At the r²SCAN+rVV10 level, (0001)-oriented WZ Al<sub>0.67</sub>Sc<sub>0.33</sub>N between two shorted SrMoO<sub>3</sub>(001) electrodes terminated by SrO planes (8 cation planes thick, ordered alloy with zigzag chains of the rarer cation, cubic perovskite SrMoO3 strained to fit the film, abrupt single-domain model, planes counted from the interface that the polarization points away from) (remark: not checked against measurements; an electrode reconstructed) shows an out-of-plane polar offset Δz(cation–anion) at cation plane 1 of 0.40 Å, an out-of-plane polar offset Δz(cation–anion) at cation plane 2 of 0.33 Å, an out-of-plane polar offset Δz(cation–anion) at cation plane 3 of 0.33 Å, an out-of-plane polar offset Δz(cation–anion) at cation plane 4 of 0.33 Å, an out-of-plane polar offset Δz(cation–anion) at cation plane 5 of 0.32 Å and an out-of-plane polar offset Δz(cation–anion) at cation plane 6 of 0.33 Å.
At the r²SCAN+rVV10 level, a shorted metal-ferroelectric-metal structure of Pca2_1 Hf<sub>0.5</sub>Zr<sub>0.5</sub>O<sub>2</sub>(001) with W(110) as top and bottom electrodes (8 cation planes thick, ordered alloy, bcc W strained to fit the film, abrupt single-domain model, polarization counted from cubic fluorite, with 1/2 O added for each outermost cation at its top interface, polarized away from the top interface, planes counted from the interface that the polarization points away from) (remark: not checked against measurements) shows an out-of-plane polar offset Δz(cation–anion) at cation plane 1 of 0.30 Å, an out-of-plane polar offset Δz(cation–anion) at cation plane 2 of 0.30 Å, an out-of-plane polar offset Δz(cation–anion) at cation plane 3 of 0.31 Å, an out-of-plane polar offset Δz(cation–anion) at cation plane 4 of 0.31 Å, an out-of-plane polar offset Δz(cation–anion) at cation plane 5 of 0.31 Å and an out-of-plane polar offset Δz(cation–anion) at cation plane 6 of 0.31 Å.
At the r²SCAN+rVV10 level, a slab of Pca2_1 HfO<sub>2</sub>(111) in contact on both sides with the Si face of short-circuited NiSi<sub>2</sub>(111) electrodes (6 cation planes thick, fluorite-type NiSi2 strained to fit the film, abrupt single-domain model, polarization counted from cubic fluorite, planes counted from the interface that the polarization points away from) (remark: not checked against measurements; the electrode is strained by up to 6.5%) shows an out-of-plane polar offset Δz(cation–anion) at cation plane 1 of 0.15 Å, an out-of-plane polar offset Δz(cation–anion) at cation plane 2 of 0.19 Å, an out-of-plane polar offset Δz(cation–anion) at cation plane 3 of 0.19 Å, an out-of-plane polar offset Δz(cation–anion) at cation plane 4 of 0.19 Å, an out-of-plane polar offset Δz(cation–anion) at cation plane 5 of 0.19 Å and an out-of-plane polar offset Δz(cation–anion) at cation plane 6 of 0.23 Å.
According to r²SCAN+rVV10, a wurtzite-phase GaN(0001) layer between two copper (111) contacts held at the same potential (thickness 8 cation planes, fcc-Cu strained in plane to the ferroelectric, atomically sharp interfaces, monodomain, plane index increasing along P) (remark: not checked against measurements) has an out-of-plane polar offset Δz(cation–anion) at cation plane 1 of 0.65 Å, an out-of-plane polar offset Δz(cation–anion) at cation plane 2 of 0.64 Å, an out-of-plane polar offset Δz(cation–anion) at cation plane 3 of 0.64 Å, an out-of-plane polar offset Δz(cation–anion) at cation plane 4 of 0.64 Å, an out-of-plane polar offset Δz(cation–anion) at cation plane 5 of 0.64 Å and an out-of-plane polar offset Δz(cation–anion) at cation plane 6 of 0.64 Å.
According to r²SCAN+rVV10, a wurtzite-phase Al<sub>0.86</sub>Sc<sub>0.14</sub>N(0001) layer between two platinum (111) contacts held at the same potential (t = 8 cation layers, ordered zigzag chains of minority cations, fcc Pt strained to film, monodomain, abrupt interfaces, layers numbered along +P) (remark: not checked against measurements) has an out-of-plane polar offset Δz(cation–anion) at cation plane 1 of 0.48 Å, an out-of-plane polar offset Δz(cation–anion) at cation plane 2 of 0.56 Å, an out-of-plane polar offset Δz(cation–anion) at cation plane 3 of 0.56 Å, an out-of-plane polar offset Δz(cation–anion) at cation plane 4 of 0.56 Å, an out-of-plane polar offset Δz(cation–anion) at cation plane 5 of 0.56 Å and an out-of-plane polar offset Δz(cation–anion) at cation plane 6 of 0.56 Å.
According to r²SCAN+rVV10, the short-circuited Rh/o-Hf<sub>0.5</sub>Zr<sub>0.5</sub>O<sub>2</sub>/Rh heterostructure (polar Pca2_1 phase, all layers (111)-oriented) (6 cation planes thick, ordered alloy, fcc Rh strained to fit the film, abrupt single-domain model, polarization counted from cubic fluorite, polarized from bottom to top, with one O vacancy just above cation plane 5 from the bottom (by its place in the cubic fluorite), on a site that is threefold in the bulk, one per 45 Å², neutral cell, planes counted from the interface that the polarization points away from) (remark: not checked against measurements; the defect is spread over several sites) has an out-of-plane polar offset Δz(cation–anion) at cation plane 1 of 0.11 Å, an out-of-plane polar offset Δz(cation–anion) at cation plane 2 of 0.15 Å, an out-of-plane polar offset Δz(cation–anion) at cation plane 3 of 0.14 Å, an out-of-plane polar offset Δz(cation–anion) at cation plane 4 of 0.14 Å, an out-of-plane polar offset Δz(cation–anion) at cation plane 5 of 0.15 Å and an out-of-plane polar offset Δz(cation–anion) at cation plane 6 of 0.53 Å.
At the r²SCAN+rVV10 level, a shorted capacitor of tetragonal (P4mm) PbTiO3 (001) between VN(001) electrodes (17 cation planes thick, ending in PbO, rock-salt VN strained to fit the film, abrupt single-domain model, planes counted from the interface that the polarization points away from) (remark: not checked against measurements; the electrode is strained by up to 5.3%) shows an out-of-plane polar offset Δz(cation–anion) at cation plane 1 of 0.66 Å, an out-of-plane polar offset Δz(cation–anion) at cation plane 2 of 0.41 Å, an out-of-plane polar offset Δz(cation–anion) at cation plane 3 of 0.53 Å, an out-of-plane polar offset Δz(cation–anion) at cation plane 4 of 0.37 Å, an out-of-plane polar offset Δz(cation–anion) at cation plane 5 of 0.50 Å and an out-of-plane polar offset Δz(cation–anion) at cation plane 6 of 0.36 Å.
At the r²SCAN+rVV10 level, a shorted MIM structure with TiN(001) plates and a (001)-oriented P4mm BaTiO<sub>3</sub> insulator (16 cation planes thick, ending in TiO2 below and BaO above, rock-salt TiN strained to fit the film, abrupt single-domain model, polarized away from the top interface, planes counted from the interface that the polarization points away from) (remark: not checked against measurements; the electrode is strained by up to 6.1%) shows an out-of-plane polar offset Δz(cation–anion) at cation plane 1 of 0.61 Å, an out-of-plane polar offset Δz(cation–anion) at cation plane 2 of 0.27 Å, an out-of-plane polar offset Δz(cation–anion) at cation plane 3 of 0.23 Å, an out-of-plane polar offset Δz(cation–anion) at cation plane 4 of 0.20 Å, an out-of-plane polar offset Δz(cation–anion) at cation plane 5 of 0.16 Å and an out-of-plane polar offset Δz(cation–anion) at cation plane 6 of 0.17 Å.
According to r²SCAN+rVV10, a BaTiO<sub>3</sub>(001) thin-film capacitor (polar tetragonal P4mm phase) with Ni-terminated NiAl(001) electrodes at zero bias (short circuit) (16 cation planes thick, ending in TiO2 below and BaO above, CsCl-type NiAl strained to fit the film, abrupt single-domain model, polarized toward the top interface, planes counted from the interface that the polarization points away from) (remark: not checked against measurements) has an out-of-plane polar offset Δz(cation–anion) at cation plane 1 of 0.12 Å, an out-of-plane polar offset Δz(cation–anion) at cation plane 2 of 0.11 Å, an out-of-plane polar offset Δz(cation–anion) at cation plane 3 of 0.14 Å, an out-of-plane polar offset Δz(cation–anion) at cation plane 4 of 0.12 Å, an out-of-plane polar offset Δz(cation–anion) at cation plane 5 of 0.14 Å and an out-of-plane polar offset Δz(cation–anion) at cation plane 6 of 0.13 Å.
At the r²SCAN+rVV10 level, a KNbO<sub>3</sub>(001) thin-film capacitor (polar tetragonal P4mm phase) with Ru-terminated RuAl(001) electrodes at zero bias (short circuit) (17 cation planes with NbO<sub>2</sub> outermost, RuAl (structure type CsCl) strained to the film's in-plane cell, sharp-interface monodomain model, planes indexed across the film from the tail to the head of P) (remark: not checked against measurements; the electrode is strained by up to 5.8%) shows an out-of-plane polar offset Δz(cation–anion) at cation plane 1 of 0.02 Å, an out-of-plane polar offset Δz(cation–anion) at cation plane 2 of 0.10 Å, an out-of-plane polar offset Δz(cation–anion) at cation plane 3 of 0.11 Å, an out-of-plane polar offset Δz(cation–anion) at cation plane 4 of 0.07 Å, an out-of-plane polar offset Δz(cation–anion) at cation plane 5 of 0.11 Å and an out-of-plane polar offset Δz(cation–anion) at cation plane 6 of 0.06 Å.
At the r²SCAN+rVV10 level, a shorted thin-film capacitor of wurtzite-structured GaN(0001) with N-terminated TiN(111) as top and bottom electrodes (thickness: 8 cation planes, electrodes: TiN (B1) strained to the film, model: abrupt single-domain, plane numbering: along P) (remark: not checked against measurements; the electrode is strained by up to 6.6%; an electrode reconstructed) shows an out-of-plane polar offset Δz(cation–anion) at cation plane 1 of 0.65 Å, an out-of-plane polar offset Δz(cation–anion) at cation plane 2 of 0.64 Å, an out-of-plane polar offset Δz(cation–anion) at cation plane 3 of 0.64 Å, an out-of-plane polar offset Δz(cation–anion) at cation plane 4 of 0.63 Å, an out-of-plane polar offset Δz(cation–anion) at cation plane 5 of 0.63 Å and an out-of-plane polar offset Δz(cation–anion) at cation plane 6 of 0.63 Å.
At the r²SCAN+rVV10 level, a shorted thin-film capacitor of wurtzite-structured AlN(0001) with O-terminated RuO<sub>2</sub>(100) as top and bottom electrodes (8 cation planes thick, rutile RuO2 strained to fit the film, single domain, planes counted from the interface that the polarization points away from) (remark: not checked against measurements; an electrode reconstructed; an interface reacted) shows an out-of-plane polar offset Δz(cation–anion) at cation plane 1 of 1.21 Å, an out-of-plane polar offset Δz(cation–anion) at cation plane 2 of 0.56 Å, an out-of-plane polar offset Δz(cation–anion) at cation plane 3 of 0.56 Å, an out-of-plane polar offset Δz(cation–anion) at cation plane 4 of 0.56 Å, an out-of-plane polar offset Δz(cation–anion) at cation plane 5 of 0.56 Å and an out-of-plane polar offset Δz(cation–anion) at cation plane 6 of 0.56 Å.
According to r²SCAN+rVV10, (111)-oriented polar orthorhombic Hf<sub>0.5</sub>Zr<sub>0.5</sub>O<sub>2</sub> (space group Pca2_1) between short-circuited molybdenum-terminated MoN(0001) electrodes (6 cation planes thick, ordered alloy, NiAs-type MoN strained to fit the film, abrupt single-domain model, polarization counted from cubic fluorite, planes counted from the interface that the polarization points away from) (remark: not checked against measurements; the electrode is strained by up to 5.4%) has an out-of-plane polar offset Δz(cation–anion) at cation plane 1 of 0.15 Å, an out-of-plane polar offset Δz(cation–anion) at cation plane 2 of 0.16 Å, an out-of-plane polar offset Δz(cation–anion) at cation plane 3 of 0.15 Å, an out-of-plane polar offset Δz(cation–anion) at cation plane 4 of 0.15 Å, an out-of-plane polar offset Δz(cation–anion) at cation plane 5 of 0.15 Å and an out-of-plane polar offset Δz(cation–anion) at cation plane 6 of 0.11 Å.
At the r²SCAN+rVV10 level, a shorted thin-film capacitor of wurtzite-structured AlN(0001) with Ti-terminated TiN(111) as top and bottom electrodes (thickness: 16 cation planes, electrodes: TiN (B1) strained to the film, model: abrupt single-domain, plane numbering: along P) (remark: not checked against measurements) shows an out-of-plane polar offset Δz(cation–anion) at cation plane 1 of 0.58 Å, an out-of-plane polar offset Δz(cation–anion) at cation plane 2 of 0.59 Å, an out-of-plane polar offset Δz(cation–anion) at cation plane 3 of 0.59 Å, an out-of-plane polar offset Δz(cation–anion) at cation plane 4 of 0.59 Å, an out-of-plane polar offset Δz(cation–anion) at cation plane 5 of 0.59 Å and an out-of-plane polar offset Δz(cation–anion) at cation plane 6 of 0.59 Å.
At the r²SCAN+rVV10 level, a metal-ferroelectric-metal stack of (001)-oriented P4mm PbTiO<sub>3</sub> and Pt(001) electrodes at zero bias (17 cation planes thick, ending in PbO, fcc Pt strained to fit the film, abrupt single-domain model, with Ca in place of all the outermost cations at its top interface, polarized away from the top interface, planes counted from the interface that the polarization points away from) (remark: not checked against measurements) shows an out-of-plane polar offset Δz(cation–anion) at cation plane 1 of 0.64 Å, an out-of-plane polar offset Δz(cation–anion) at cation plane 2 of 0.31 Å, an out-of-plane polar offset Δz(cation–anion) at cation plane 3 of 0.41 Å, an out-of-plane polar offset Δz(cation–anion) at cation plane 4 of 0.31 Å, an out-of-plane polar offset Δz(cation–anion) at cation plane 5 of 0.41 Å and an out-of-plane polar offset Δz(cation–anion) at cation plane 6 of 0.31 Å.
According to r²SCAN+rVV10, a wurtzite-phase Al<sub>0.67</sub>Sc<sub>0.33</sub>N(0001) layer between two molybdenum (110) contacts held at the same potential (8 cation planes thick, ordered alloy with zigzag chains of the rarer cation, bcc Mo strained to fit the film, abrupt single-domain model, with 2/3 N added for each outermost cation at its top interface, polarized toward the top interface, planes counted from the interface that the polarization points away from) (remark: not checked against measurements) has an out-of-plane polar offset Δz(cation–anion) at cation plane 1 of 0.55 Å, an out-of-plane polar offset Δz(cation–anion) at cation plane 2 of 0.52 Å, an out-of-plane polar offset Δz(cation–anion) at cation plane 3 of 0.52 Å, an out-of-plane polar offset Δz(cation–anion) at cation plane 4 of 0.53 Å, an out-of-plane polar offset Δz(cation–anion) at cation plane 5 of 0.53 Å and an out-of-plane polar offset Δz(cation–anion) at cation plane 6 of 0.52 Å.
At the r²SCAN+rVV10 level, a wurtzite-phase Al<sub>0.67</sub>Sc<sub>0.33</sub>N(0001) layer between two aluminum (111) contacts held at the same potential (8 cation planes thick, ordered alloy with zigzag chains of the rarer cation, fcc Al strained to fit the film, abrupt single-domain model, with 1/3 H added for each outermost cation at its top interface, polarized toward the top interface, planes counted from the interface that the polarization points away from) (remark: not checked against measurements; an electrode reconstructed) shows an out-of-plane polar offset Δz(cation–anion) at cation plane 1 of 0.49 Å, an out-of-plane polar offset Δz(cation–anion) at cation plane 2 of 0.50 Å, an out-of-plane polar offset Δz(cation–anion) at cation plane 3 of 0.51 Å, an out-of-plane polar offset Δz(cation–anion) at cation plane 4 of 0.51 Å, an out-of-plane polar offset Δz(cation–anion) at cation plane 5 of 0.50 Å and an out-of-plane polar offset Δz(cation–anion) at cation plane 6 of 0.49 Å.
At the r²SCAN+rVV10 level, a shorted thin-film capacitor of wurtzite-structured AlN(0001) with N-terminated HfN(111) as top and bottom electrodes (thickness: 8 cation planes, electrodes: HfN (B1) strained to the film, model: abrupt single-domain, plane numbering: along P) (remark: not checked against measurements) shows an out-of-plane polar offset Δz(cation–anion) at cation plane 1 of 0.54 Å, an out-of-plane polar offset Δz(cation–anion) at cation plane 2 of 0.62 Å, an out-of-plane polar offset Δz(cation–anion) at cation plane 3 of 0.61 Å, an out-of-plane polar offset Δz(cation–anion) at cation plane 4 of 0.61 Å, an out-of-plane polar offset Δz(cation–anion) at cation plane 5 of 0.61 Å and an out-of-plane polar offset Δz(cation–anion) at cation plane 6 of 0.61 Å.
According to r²SCAN+rVV10, a shorted metal-ferroelectric-metal structure of Pca2_1 Hf<sub>0.5</sub>Zr<sub>0.5</sub>O<sub>2</sub>(001) with Mo(110) as top and bottom electrodes (8 cation planes thick, ordered alloy, bcc Mo strained to fit the film, abrupt single-domain model, polarization counted from cubic fluorite, with 1/2 O added for each outermost cation at its top interface, polarized away from the top interface, planes counted from the interface that the polarization points away from) (remark: not checked against measurements) has an out-of-plane polar offset Δz(cation–anion) at cation plane 1 of 0.32 Å, an out-of-plane polar offset Δz(cation–anion) at cation plane 2 of 0.28 Å, an out-of-plane polar offset Δz(cation–anion) at cation plane 3 of 0.29 Å, an out-of-plane polar offset Δz(cation–anion) at cation plane 4 of 0.29 Å, an out-of-plane polar offset Δz(cation–anion) at cation plane 5 of 0.30 Å and an out-of-plane polar offset Δz(cation–anion) at cation plane 6 of 0.30 Å.
At the r²SCAN+rVV10 level, a PbTiO<sub>3</sub>(001) thin-film capacitor (polar tetragonal P4mm phase) with Rh-terminated RhAl(001) electrodes at zero bias (short circuit) (16 cation planes thick, ending in TiO2 below and PbO above, CsCl-type RhAl strained to fit the film, abrupt single-domain model, polarized toward the top interface, planes counted from the interface that the polarization points away from) (remark: not checked against measurements; the electrode is strained by up to 7.8%) shows an out-of-plane polar offset Δz(cation–anion) at cation plane 1 of 0.33 Å, an out-of-plane polar offset Δz(cation–anion) at cation plane 2 of 0.41 Å, an out-of-plane polar offset Δz(cation–anion) at cation plane 3 of 0.33 Å, an out-of-plane polar offset Δz(cation–anion) at cation plane 4 of 0.44 Å, an out-of-plane polar offset Δz(cation–anion) at cation plane 5 of 0.33 Å and an out-of-plane polar offset Δz(cation–anion) at cation plane 6 of 0.45 Å.
According to r²SCAN+rVV10, a shorted SrRuO<sub>3</sub>(001)/BaTiO<sub>3</sub>(001)/SrRuO<sub>3</sub>(001) MFM stack (tetragonal P4mm ferroelectric, SrO electrode termination) (13 cation planes thick, ending in TiO2, cubic perovskite SrRuO3 strained to fit the film, abrupt single-domain model, planes counted from the interface that the polarization points away from) (remark: not checked against measurements) has an out-of-plane polar offset Δz(cation–anion) at cation plane 1 of 0.08 Å, an out-of-plane polar offset Δz(cation–anion) at cation plane 2 of 0.05 Å, an out-of-plane polar offset Δz(cation–anion) at cation plane 3 of 0.06 Å, an out-of-plane polar offset Δz(cation–anion) at cation plane 4 of 0.05 Å, an out-of-plane polar offset Δz(cation–anion) at cation plane 5 of 0.07 Å and an out-of-plane polar offset Δz(cation–anion) at cation plane 6 of 0.05 Å.
At the r²SCAN+rVV10 level, a wurtzite-phase Al<sub>0.67</sub>Sc<sub>0.33</sub>N(0001) layer between two rhodium (110) contacts held at the same potential (t = 8 cation layers, ordered zigzag chains of minority cations, fcc Rh strained to film, monodomain, abrupt interfaces, layers numbered along +P) (remark: not checked against measurements; the electrode is strained by up to 5.0%) shows an out-of-plane polar offset Δz(cation–anion) at cation plane 1 of 0.42 Å, an out-of-plane polar offset Δz(cation–anion) at cation plane 2 of 0.47 Å, an out-of-plane polar offset Δz(cation–anion) at cation plane 3 of 0.47 Å, an out-of-plane polar offset Δz(cation–anion) at cation plane 4 of 0.47 Å, an out-of-plane polar offset Δz(cation–anion) at cation plane 5 of 0.47 Å and an out-of-plane polar offset Δz(cation–anion) at cation plane 6 of 0.47 Å.
According to r²SCAN+rVV10, a shorted capacitor of tetragonal (P4mm) BaTiO3 (001) between Pt(001) electrodes (17 cation planes thick, ending in BaO, at -2% biaxial strain, fcc Pt strained to fit the film, abrupt single-domain model, planes counted from the interface that the polarization points away from) (remark: not checked against measurements) has an out-of-plane polar offset Δz(cation–anion) at cation plane 1 of 0.46 Å, an out-of-plane polar offset Δz(cation–anion) at cation plane 2 of 0.21 Å, an out-of-plane polar offset Δz(cation–anion) at cation plane 3 of 0.21 Å, an out-of-plane polar offset Δz(cation–anion) at cation plane 4 of 0.21 Å, an out-of-plane polar offset Δz(cation–anion) at cation plane 5 of 0.21 Å and an out-of-plane polar offset Δz(cation–anion) at cation plane 6 of 0.21 Å.
According to r²SCAN+rVV10, a shorted MIM structure with TiC(001) plates and a (001)-oriented P4mm BaTiO<sub>3</sub> insulator (17 cation planes thick, ending in BaO, rock-salt TiC strained to fit the film, abrupt single-domain model, planes counted from the interface that the polarization points away from) (remark: not checked against measurements; the electrode is strained by up to 8.2%) has an out-of-plane polar offset Δz(cation–anion) at cation plane 1 of 0.30 Å, an out-of-plane polar offset Δz(cation–anion) at cation plane 2 of 0.14 Å, an out-of-plane polar offset Δz(cation–anion) at cation plane 3 of 0.16 Å, an out-of-plane polar offset Δz(cation–anion) at cation plane 4 of 0.16 Å, an out-of-plane polar offset Δz(cation–anion) at cation plane 5 of 0.14 Å and an out-of-plane polar offset Δz(cation–anion) at cation plane 6 of 0.15 Å.